Calculated properties

compound; case; functional; remark; result
junction of face-centered cubic copper (111) with HfSi(010) in the FeB structure; sequence from the lowest layer up, 12:2 near-coincidence of surface cells, strains within 2.3%, 1° rotation between one crystal's close-packed rows and the next's; r2SCAN; an idealized interface; "net Bader charge per area of the lower Cu -2.7 e/nm²; net Bader charge per area of the upper HfSi 2.7 e/nm²"
hydroxylated α-cristobalite SiO2(101) (single silanols, 4.9 OH/nm²); "band of the Zr-O stretch of O bonded to Hf and Zr (mixed with the skeletal bend at Hf bonded to five O; skeletal bend at Zr bonded to three Cl and two O; one mode per cell) at the reacting site after the step Hf-O-H* + ZrCl4 → Hf-O-ZrCl3* + HCl (earlier: HfCl4 binds at O-H and loses Cl as HCl, then H2O replaces the grafted group's Cl with OH, releasing HCl (three times)), 1.6 nm² surface cell"; r2SCAN+rVV10; "not checked against measurements; the product may have lower forms; less sure, as it couples to atoms that were held"; infrared intensity (per cell, field normal to the surface) 21 km/mol
the reaction CH3CH(CH2)CH3* → CH3C(CH2)CH3* + H* on Al/Ni-terminated NiAl(110); -; r2SCAN+rVV10//rev-vdW-DF2; the same calculation in rev-vdW-DF2 missed its lab check; activation barrier from the adsorbed reactant 0.73 eV
aqueous SiF3-OSi(NH2)3 + HF reaction (Si–O cleavage, silicon oxynitride cluster model); microsolvated by 3 extra waters, 1 mol/L etchant, associative route, not the most favorable path found; r2SCAN-D4/SMD//B3LYP-D4; this method missed its lab check; Gibbs energy barrier at 25 °C (largest rise from the reactants or any minimum reached first) 36.8 kJ/mol